Computed values

When Ti4NbRu5 in P4/mmm is calculated with r2SCAN, the optical reflectivity R at 450 nm is 64 %, the optical reflectivity R at 550 nm is 59 %, the optical reflectivity R at 633 nm is 58 % and the optical reflectivity R at 650 nm is 57 %.